First-principles data

With MACE-MPA-0 (machine-learned potential), we obtain for HgPbSe2 in P-4m2, #115 a cell volume per atom of 36.1 Å3/atom.